Simulation summary

r²SCAN+U gives a (210)-oriented surface of potassium chromium vanadium oxide KCrV₂O₇ (P2/c) (O termination above O and O) a surface energy γ of 0.7 J m⁻². Experimentally, Ta2O5 (phase not stated) has an electron affinity of 3.3 eV. r2SCAN gives ditantalum pentoxide(010) surface (C2/m) (Ta₂O₅ termination above Ta₂O₅, from the bulk band edges) an E_vac − E_CBM of 4.1 eV. r²SCAN+rVV10 predicts that BaYAuTeSe₂(001) surface (Cmcm) (half a plane of BaAuTe termination above Se) has an outward relaxation of surface Ba atoms relative to the slab center of -0.76 Å, an outward relaxation of surface Te atoms relative to the slab center of 0.54 Å and an outward relaxation of surface Au atoms relative to the slab center of -0.48 Å. r²SCAN with HSE06 band edges gives Al on Zn's site in CaZnF4 (I41/a) a ZPL energy for hole capture by the 0 charge state of 6.59 eV, a Franck-Condon shift dFC for capture of a hole by a center of charge 0 of 2.33 eV, an average phonon energy for hole capture in charge state 0 of 42 meV, a lower bound on the Huang–Rhys factor S for hole capture in charge state 0 of 55.3, a classical hole capture barrier from the configuration coordinate diagram (initial charge 0) of 1.95 eV and a free-to-bound emission peak (radiative hole capture, initial q = 0) of 4.26 eV. r²SCAN+rVV10 predicts that the sodium gallium protactinium bromide NaGa₂PaBr₈ (P2/m) has a distance to the convex hull of 111 meV atom⁻¹, a cohesive energy of 3.38 eV/atom, a crystallographic density Dx of 4.22 g/cm3 and a formation energy E_f calculated with spin–orbit coupling (SOC) of -1.227 eV/atom. r2SCAN predicts that barium diazide(101) surface (P2₁/m) (2 N termination above N, from the bulk band edges) has an IP of 6.9 eV. r2SCAN predicts that a self-trapped hole in ZnInGaO4 (Cmcm) has a trapping energy of 0.54 eV, an energy level above the valence band maximum of 1.59 eV and a lattice deformation energy of 1.05 eV. HSE06 predicts that the F_O–Va_Zr complex in baddeleyite (zirconium(IV) oxide) (remark: the host may rearrange around F_O–v_Zr(0); F_O–v_Zr can rearrange into a lower defect; the host may rearrange around v_Zr(0); v_Zr can rearrange into a lower defect) has an E_bind (positive if bound) for neutral pair from neutral constituents of 4.05 eV. r2SCAN predicts that a random solid solution of Ti₅Ge₀.₇₅Ga₂.₂₅ (P6₃/mcm) has an atomic volume of 16 Å³ per atom. r²SCAN with HSE06 band edges predicts that Zn on Dy's site in Dy2ZnS4 (Pnma) (site 4a at 0 0 0, in the growth that favours it most) has a formation energy with the Fermi level at midgap of 0.91 eV. r²SCAN+rVV10 gives ordered Cd₀.₅Zn₀.₅Se(10-12) surface (P3m1) (half a plane of Se termination above Zn, from the bulk band edges) an E_vac − E_CBM of 5.2 eV. HSE06 gives W on Sb's site in SbO2F (Cc) (remark: further charges may be stable) an ε(+1/0) − Ev of 3.18 eV and an Ec − ε(+1/0) of 0.05 eV. HSE06 gives the As_Si–Va_Si complex in 4H-carborundum (P6₃mc) (remark: As_Si–v_Si(+1) can rearrange into a lower defect; As_Si–v_Si can rearrange into a lower defect; shallow levels aren't counted) a highest stable charge state q_max of 1 e. r2SCAN gives a random solid solution of SiₓW₁₋ₓC (x = 0.967) (F-43m) a mean Si–C NN distance of 1.89 Å and a mean W–C NN distance of 2.03 Å. r²SCAN with HSE06 band edges gives the Li_Zn defect in ordered Mg₀.₇₅Zn₀.₂₅O (Pmmm) (under the most favorable growth conditions for the defect) (remark: further charges may be stable) a formation energy with the Fermi level at midgap of -0.82 eV. r2SCAN predicts that a (0001)-oriented surface of Ba₃In₂Al₃ intermetallic (P6₃/mmc) (half a plane of Ba termination above In) has an outward relaxation of surface Ba atoms relative to the slab center of -0.70 Å. HSE06 gives interstitial As in K2LiInAs2 (Cmce) an ε(+1/0) − Ev of 0.75 eV, an Ec − ε(+1/0) of 0.66 eV, an ε(0/-1) − Ev of 0.87 eV and an Ec − ε(0/-1) of 0.54 eV. HSE06 predicts that the P_O defect in Ba₃(BO₃)P (P6₃/mmc) has an ε(+3/+1) − Ev of 0.18 eV, an Ec − ε(+3/+1) of 2.09 eV, an ε(+1/-1) − Ev of 0.97 eV and an Ec − ε(+1/-1) of 1.30 eV. r2SCAN predicts that a (001)-oriented surface of zirconium antimonide Zr₅Sb₃ (Pnma) (Sb termination above Zr) has an electron work function of 3.9 eV. r²SCAN+rVV10 with HSE06 band edges predicts that Te vacancy in MgCd3Te4 (Amm2) (site 2b at 0.5 0 0.62, in the growth that favours it most) (remark: further charges may be stable) has an E_f(q = +2, EF = E_VBM) of 0.00 eV and an E_f(q = 0, EF = E_VBM) of 1.83 eV. r²SCAN+rVV10 predicts that CsOH·3H₂O(001) surface (P2₁/c) (H termination above H, from the bulk band edges) has an IP of 5.6 eV. r2SCAN gives orthorhombic lanthanum orthotantalate an E_f of -3.5 eV/atom. r²SCAN+rVV10 with HSE06 band edges predicts that the K_Ba defect in BaAg₂SnSeS₃ (P1) (under the most favorable growth conditions for the defect) has a formation energy with the Fermi level at midgap of -0.54 eV. r2SCAN gives lanthanum dissolved at low concentration in MgAg₂In intermetallic (Fm-3m) (remark: it replaces Mg) a solution energy E_sol at solute saturation of 1.88 eV and a misfit volume ΔV of 25.1 Å³ per solute atom.